Calculated properties

When SnAg₂Au(100) [No. 119] (6.5 Å thick film) is calculated with r²SCAN, the D(E) averaged from about 0.2 eV below to about 0.2 eV above E_F is 0.336 states/eV per atom.
When SnAg₄La₅ [No. 123] is calculated with vdW-DF3-opt1, the D(E) averaged from about 0.2 eV below to about 0.2 eV above E_F is 1.071 states/eV per atom.
When MoW₈Nb₂(100) [No. 12] (15.6 Å thick film) is calculated with GGA-PBEsol, the D(E) averaged from about 0.2 eV below to about 0.2 eV above E_F is 0.652 states/eV per atom.
We ran HISS on a (100) film of Ti2Nb3Ru5 (about 13 Å thick ({211} on the underlying cubic axes), with Al for the outermost Ru) and found that its D(E) averaged from about 0.2 eV below to about 0.2 eV above E_F is 0.378 states/eV per atom.
We ran r²SCAN on a (100)-cut slab of NiCaPN (thickness: approx. 7 Å, indexing: ordered cell) and found that its D(E) averaged from about 0.2 eV below to about 0.2 eV above E_F is 0.410 states/eV per atom.
We ran r²SCAN on the (10-10) surface of Au2Ag7 [P-62m] (6.9 Å film) (remark: doubtful) and found that its D(E) averaged from about 0.2 eV below to about 0.2 eV above E_F is 0.241 states/eV per atom.
We ran r²SCAN on a (110)-cut slab of RhMnHf₂ (approximately 9 Å thick, with Cu on the outermost Mn sites) and found that its D(E) averaged from about 0.2 eV below to about 0.2 eV above E_F is 0.520 states/eV per atom.
We ran r²SCAN on SnNbTi₂(110) [No. 40] (8.5 Å thick film) and found that its D(E) averaged from about 0.2 eV below to about 0.2 eV above E_F is 1.215 states/eV per atom.
We ran r²SCAN on RuTa₂N₃(10-10) [No. 189] (4.4 Å thick film) and found that its D(E) averaged from about 0.2 eV below to about 0.2 eV above E_F is 0.977 states/eV per atom.
We ran GGA-PBEsol on the (11-20) surface of W4C3 [R-3m] (7.5 Å film) and found that its D(E) averaged from about 0.2 eV below to about 0.2 eV above E_F is 0.514 states/eV per atom.
We ran HSE06 on the (11-20) surface of Mg5Zn [P-6m2] (7.8 Å film) and found that its D(E) averaged from about 0.2 eV below to about 0.2 eV above E_F is 0.411 states/eV per atom.
We ran r2SCAN+SOC on Rh₅Ir₄(110) [No. 139] (11.4 Å thick film) and found that its D(E) averaged from about 0.2 eV below to about 0.2 eV above E_F is 1.149 states/eV per atom.